Formula & Symmetry & Functional & Density of states within about 0.4 eV of the Fermi level [states/eV per atom] \\
\hline
TiPt₂CuAl₂ & P2/m & HSEsol & 0.308 \\